Formula & System & Theory & Remark & Result \\
\hline
amorphous InGaZnO4 (cooled at 3 K/ps) & In atom (bonded to 5 O; 2.63 Å from the defect) at interstitial H (charge -1; as a hydroxyl; nearest metals Ga at 2.3 Å, Zn at 2.4 Å, Zn at 2.5 Å, Zn at 2.6 Å and In at 2.6 Å) & DFT-r2SCAN & not checked against measurements; a learned potential made the glass; it may ionize in a larger cell; metals trap two of the electrons, and in HSE06 such forms are almost never as stable as charge +1; without the cell's charged background, about 0.2 eV higher per unit of positive charge; with the core hole its sign may differ & In 1s BE shift (initial state only) vs. mean In BE of the defect-free film -0.08 eV; initial-state chemical shift of the In 1s XPS binding energy from the same atom's defect-free value 0.13 eV \\
beta-ZrF$_4$ (-111) & top Zr atom (originally bonded to 6 F) carrying 3 I (the surface has 3 F fewer), 1.80 nm² cell & r²SCAN+rVV10 & - & atomic charge of Zr from Bader analysis 2.47 e; Q$_{Bader}$(ligands, total) -1.47 e; outward atomic displacement of Zr 0.35 angstrom; shortest Zr–surface bond length 2.06 angstrom; N$_b$(Zr–surface), remaining 3 \\
WCl$_6$* → WCl$_5$* + Cl* on W-precovered, Si-terminated tetragonal WSi$_2$(112) (18.5 W/nm²) & 1.24 nm² cell & optB88-vdW//rev-vdW-DF2 & the same calculation in rev-vdW-DF2 missed its lab check on clean surfaces' barriers; the layer is metastable; only an estimate, as no saddle converged; the clean surface's value is doubtful; it binds differently on the clean surface & TS energy shift, covered minus clean surface, gas-referenced -3.21 eV \\
Co(tmeda)Cl2 adsorbed on Co/Si-terminated CoSi(100) precovered with 6.4 Cl per nm² & 1.56 nm² cell, tmeda: tetramethylethylenediamine & optB88-vdW//rev-vdW-DF2 & the same calculation in rev-vdW-DF2 missed its lab check on clean surfaces; it binds differently on the clean surface & change in adsorption energy relative to the clean surface (positive = weaker binding) 2.23 eV \\